Computed values

## KAuBr₂ (R3̄m)
r2SCAN+rVV10 results
mean K Bader volume: 22.1 Å3
mean Au Bader volume: 38.6 Å3
mean Br Bader volume: 41.6 Å3

## Ba₂ScMoO₆ (I4/mmm)
r2SCAN+U results
mean Ba Bader volume: 21.5 Å3
mean Sc Bader volume: 8.3 Å3
mean Mo Bader volume: 9.2 Å3
mean O Bader volume: 12.9 Å3

## Sr2Zn4Ge3Bi (P-4m2)
r²SCAN results
mean Sr Bader volume: 19.8 Å3
mean Zn Bader volume: 17.7 Å3
mean Ge Bader volume: 26.5 Å3
mean Bi Bader volume: 30.4 Å3

## Ni₅CuGa₂ (Pbam)
r²SCAN results
mean Ni Bader volume: 11.3 Å3
mean Cu Bader volume: 11.0 Å3
mean Ga Bader volume: 11.1 Å3